DFT results

ωB97X-D3(BJ) predicts that gaseous MoF2Cl3⁻ (triplet, anion of: trichlorodifluoromolybdenum) has a zero point energy (ZPE) of 0.217 eV, a lowest harmonic frequency of 93 cm-1 and a maximum harmonic vibrational wavenumber of 687 cm-1.
ωB97X-D3(BJ) gives gaseous MgCl(NHtBu) (name: (tert-butylamido)chloromagnesium) a zero point energy (ZPE) of 3.793 eV.
ωB97X-D3(BJ) gives gaseous MoCl5(OH) (name: pentachloro(hydroxo)molybdenum) a zero point energy (ZPE) of 0.567 eV, a lowest harmonic frequency of 64 cm-1 and a maximum harmonic vibrational wavenumber of 3796 cm-1.
ωB97X-D3(BJ) predicts that gaseous Si(O)H(OH)⁻ (doublet, anion of: hydrido(hydroxo)oxosilicon) has a zero point energy (ZPE) of 0.653 eV, a lowest harmonic frequency of 216 cm-1 and a maximum harmonic vibrational wavenumber of 3867 cm-1.
ωB97X-D3(BJ) gives gaseous InCl(NMe3) (name: chloro(trimethylamine)indium) a zero point energy (ZPE) of 3.365 eV.
ωB97X-D3(BJ) predicts that gaseous Ru(EtCp)⁺ (singlet, cation of: (ethylcyclopentadienyl)ruthenium) has a zero point energy (ZPE) of 3.882 eV.
ωB97X-D3(BJ) predicts that gaseous ZnEt(NEtMe) (name: ethyl(ethylmethylamido)zinc) has a zero point energy (ZPE) of 4.768 eV.
ωB97X-D3(BJ) predicts that gaseous Cr(CO)6⁻ (doublet, anion of: hexacarbonylchromium) has a zero point energy (ZPE) of 1.315 eV.
ωB97X-D3(BJ) predicts that gaseous LuI (name: lutetium monoiodide) has a zero point energy (ZPE) of 0.013 eV and a harmonic frequency of 202 cm-1.
ωB97X-D3(BJ) gives gaseous AlMe2(GeH3) (name: (germyl)dimethylaluminium) a zero point energy (ZPE) of 2.564 eV.
ωB97X-D3(BJ) predicts that gaseous Mo(NCMe)2⁺ (sextet, cation of: bis(acetonitrile)molybdenum) has a zero point energy (ZPE) of 2.564 eV.
ωB97X-D3(BJ) predicts that gaseous AlMe2(NCO)⁺ (doublet, cation of: (isocyanato)dimethylaluminium) has a zero point energy (ZPE) of 2.275 eV.
ωB97X-D3(BJ) predicts that gaseous Fe(allyl)2⁺ (quartet, rearranged, cation of: bis(allyl)iron) has a zero point energy (ZPE) of 3.944 eV.
ωB97X-D3(BJ) predicts that gaseous SiCpF2⁺ (singlet, rearranged, cation of: (cyclopentadienyl)difluorosilicon) has a zero point energy (ZPE) of 2.485 eV.
ωB97X-D3(BJ) predicts that gaseous MgMe(OH)⁻ (doublet, anion of: hydroxo(methyl)magnesium) has a zero point energy (ZPE) of 1.246 eV, a lowest harmonic frequency of 46 cm-1 and a maximum harmonic vibrational wavenumber of 3940 cm-1.
ωB97X-D3(BJ) predicts that gaseous YCl3(CO) (name: carbonyltrichloroyttrium) has a zero point energy (ZPE) of 0.274 eV, a lowest harmonic frequency of 28 cm-1 and a maximum harmonic vibrational wavenumber of 2324 cm-1.
ωB97X-D3(BJ) gives gaseous InFCl⁻ (singlet, anion of: chlorofluoroindium) a zero point energy (ZPE) of 0.049 eV.
ωB97X-D3(BJ) gives gaseous GaMe2(OiPr)⁻ (doublet, anion of: isopropoxodimethylgallium) a zero point energy (ZPE) of 4.565 eV.
ωB97X-D3(BJ) gives gaseous TaO(OH)⁺ (doublet, cation of: hydroxooxotantalum) a zero point energy (ZPE) of 0.446 eV.
ωB97X-D3(BJ) predicts that gaseous ZnCp⁺ (singlet, cation of: (cyclopentadienyl)zinc) has a zero point energy (ZPE) of 2.291 eV.
ωB97X-D3(BJ) gives gaseous Ni(EtCp)F⁻ (doublet, anion of: (ethylcyclopentadienyl)fluoronickel) a zero point energy (ZPE) of 3.813 eV.
ωB97X-D3(BJ) predicts that gaseous CH2Ph⁺ (singlet, cation of: benzyl radical) has a zero point energy (ZPE) of 3.221 eV.
ωB97X-D3(BJ) gives gaseous MeSH⁺ (doublet, cation of: methanethiol) a zero point energy (ZPE) of 1.232 eV, a lowest harmonic frequency of 221 cm-1 and a maximum harmonic vibrational wavenumber of 3197 cm-1.
ωB97X-D3(BJ) predicts that gaseous Ga(SiMe3)Cl2 (name: dichloro(trimethylsilyl)gallium) has a zero point energy (ZPE) of 3.127 eV.
ωB97X-D3(BJ) predicts that gaseous LaCl3(OH2)⁺ (doublet, cation of: aquatrichlorolanthanum) has a zero point energy (ZPE) of 0.746 eV and a maximum harmonic vibrational wavenumber of 3852 cm-1.
ωB97X-D3(BJ) gives gaseous HfOCl (name: chlorooxohafnium) a zero point energy (ZPE) of 0.094 eV.
ωB97X-D3(BJ) predicts that gaseous La(vinyl)Cl2⁺ (doublet, rearranged, cation of: dichloro(vinyl)lanthanum) has a zero point energy (ZPE) of 1.105 eV, a lowest harmonic frequency of 33 cm-1 and a maximum harmonic vibrational wavenumber of 3204 cm-1.
ωB97X-D3(BJ) predicts that gaseous WF5(NCO) (name: pentafluoro(isocyanato)tungsten) has a zero point energy (ZPE) of 0.707 eV.
ωB97X-D3(BJ) predicts that gaseous CH3Br⁻ (doublet, in loosely held pieces, anion of: bromomethane) has a zero point energy (ZPE) of 0.837 eV, a lowest harmonic frequency of 93 cm-1 and a maximum harmonic vibrational wavenumber of 3276 cm-1.
ωB97X-D3(BJ) gives gaseous AlMe2(OSiH3)⁺ (doublet, cation of: dimethyl(siloxo)aluminium) a zero point energy (ZPE) of 2.715 eV.
ωB97X-D3(BJ) gives gaseous SbFCl2 (name: dichlorofluoroantimony) a zero point energy (ZPE) of 0.119 eV.
ωB97X-D3(BJ) predicts that gaseous FCN⁺ (doublet, cation of: cyanogen fluoride) has a zero point energy (ZPE) of 0.268 eV.